Computed values

| Formula | Symmetry | System | Functional | Remark | Smallest-magnitude principal value of the ²⁹Si hyperfine tensor [MHz] | Median-magnitude eigenvalue of A(²⁹Si) [MHz] | ²⁹Si HF tensor principal value Aii (largest in magnitude) [MHz] |
|---|---|---|---|---|---|---|---|
| diamond cubic Si | Fd-3m | interstitial C next to interstitial O, charge +1, spin 1/2, about Cs symmetry, nucleus: Si with 1 O at 1.77 Å, 1 C at 1.82 Å and 3 Si at 2.32 to 2.59 Å, 1.82 Å from the atom with the most spin, mean of 2 alike | hybrid DFT (HSE06) | sensitive to the k-mesh; rough, as it's sensitive to the k-mesh; the isotropic part lacks core polarization | 38.2 | 39.9 | 41.8 |